Compound & System & Method & no-phonon line energy for electron trapping by the defect in charge state +3 [eV] & Franck–Condon relaxation energy on electron trapping by the +3 charge state [eV] & Average phonon energy for electron capture in charge state +3 [meV] & Classical barrier for electron capture by multiphonon emission at a center of charge +3 [eV] & Luminescence band maximum for radiative capture of an electron by the defect with charge +3 [eV] & Emission FWHM at 300 K for electron capture in charge state +3 [eV] \\
\hline
aluminium nitride & Cr(i) & DD-RSH-CAM & 3.78 & 0.96 & 76 & 2.07 & 2.82 & 0.67 \\